compound; system; theory; remark; energy of the initial state relative to the neutral site alone and H2 in the gas [eV]; energy of the transition state relative to the neutral site alone and H2 in the gas [eV]; energy of the final state relative to the neutral site alone and H2 in the gas [eV]
near-interface regular Zn–O bond, a-HfO2 on a-In3GaZn2O8; 0.9 Å into the amorphous HfO2 from interface 1, total charge 0, reaction: Zn-O + H2 → Zn-H + H-O; HISS; "one path at one site in one model; the bonds that change differ from those named; not checked against measurements"; 0.40; 1.65; 0.44
oxygen vacancy near the a-HfO2/a-InGa3Zn2O8 interface; 2.5 Å into the amorphous InGa3Zn2O8 from interface 1, total charge 0, reaction: the O vacancy + H2 → 2 H on its cations; r2SCAN+rVV10; "one path at one site in one model; not checked against measurements"; 0.28; 1.73; 0.35
V_O near the Si4O5N2/Si(001) interface; 1.9 Å into the amorphous Si4O5N2 from interface 1, total charge 0, reaction: Si-Si + H2 → Si-H + H-Si; r2SCAN+rVV10; "one path at one site in one model; not checked against measurements"; 0.27; 2.04; -0.07
oxygen vacancy (V_O) in the vicinity of the β-Ga2O3(-201)/amorphous Al2O3 interface; 0.7 Å into the amorphous Al2O3 from interface 2, total charge 0, reaction: the O vacancy + H2 → 2 H on its cations; RPBE; "one path at one site in one model; not checked against measurements"; 2.00; 2.30; 0.96